Calculated properties

Cd1 Hg4 Se3 Te2 (Imm2, #44), (001) biaxial strain, ε = +0.8% by SOGGA -> V/N 31 A^3/atom
BeCd4SSe4 (R3m) by GGA-PBEsol (remark: doubtful) -> average high-frequency dielectric constant 7.289, static refractive index n(0) averaged over directions 2.700
Au2 Ga1 Ti1 (Fm-3m, #225) by LDA -> heat of formation -0.4 eV atom⁻¹
VAsP (C2/m) by PET-OMAD-S (machine-learned potential) -> bulk modulus B 139 GPa
P3 Y2 Zr1 (I4/mmm, #139) by r²SCAN -> D_calc 4.725 g/cm3, mean distance to the closest neighbouring atom 2.717 Å, unit-cell edge length a 3.919 Å, unit cell dimension c 16.57 Å, average distance from the P site to its 6 nearest neighbors 2.768 Å
Cd1 Na1 O2 Rb1 (C2/m, #12) by r²SCAN -> heat of formation -1.3 eV atom⁻¹
Be1 Te2 Zn1 (R3m, #160), +4.5% biaxial strain parallel to (0001), zero out-of-plane strain by TASK -> computed lowest direct band-gap energy E_dir 2.797 eV
hexagonal YSi2, under uniaxial strain of +1.2% in the [1-100] direction by LDA -> wavenumber of the lowest-lying optical phonon at the Brillouin zone centre (negative if imaginary) 135.4 cm-1
Cu1 Ni2 Ti1 (I-4m2, #119) by SevenNet-l3i5 (machine-learned potential) -> G_Hill 55.51 GPa, Young's modulus (Voigt–Reuss–Hill average) 150.4 GPa, elastic stiffness c11 209.8 GPa, elastic stiffness c12 149.5 GPa, elastic stiffness c13 150.7 GPa, elastic stiffness c33 240.7 GPa
Hf2CrIn (P4/mmm), +0.8% uniaxial strain along [100] by HSE -> mean density of states in a window of roughly ±0.2 eV centred on EF 0.365 states/eV per atom, mean Fermi velocity ⟨vF⟩ 4.591 10⁵ m/s, ΔE vs. the undeformed cell 0.680 meV atom⁻¹, axial stress under uniaxial loading (tensile positive) 1.382 GPa
Sn2CGe (R3m) by GGA-PBEsol -> bulk modulus B 73 GPa
Mg1 Rh5 (R32, #155), under 3 GPa by GGA-PBEsol -> wavenumber of the lowest-lying optical phonon at the Brillouin zone centre (negative if imaginary) 119.2 cm-1
Mg1 N2 Ta1 (R-3m, #166) by r²SCAN+D3(BJ) -> mean density of states in a window of roughly ±0.2 eV centred on EF 0.249 states/eV per atom, mean Fermi velocity ⟨vF⟩ 6.963 10⁵ m/s
Mg3Se2Te (Imm2) by WC -> heat of formation -1.1 eV atom⁻¹
Cl2 Fe2 O1 S2 Sr2 (I4/mmm, #139) by MACE-MPA-0 (machine-learned potential) -> V/N 21 A^3/atom
C1 Cu1 N1 O1 (Cmcm, #63) by rVV10 -> harmonic mean of the directional hole effective masses 1.111 m₀, G_Hill 11.60 GPa, Young's modulus (Voigt–Reuss–Hill average) 29.66 GPa, largest normal-mode wavenumber at the simulation cell's Brillouin-zone center 2070 cm-1, Hill-averaged Poisson ratio 0.279